| formula | system | method | remark | E_seg at the most favorable segregation site, relative to a substitutional site in bulk Al (negative if bound) [eV] |
|---|---|---|---|---|
| Cu at the Σ5 (001) twist grain boundary in fcc Al | one solute atom per 0.80 nm² | RPBE | the same calculation in r2SCAN missed its lab check | -0.22 |